Calculated properties

Crystal; Space group; Case; Functional; Mean ε_trans [%]
GaAlO3; R-3; -2% uniaxial strain along [11-20]; DFT-PBE; 0.579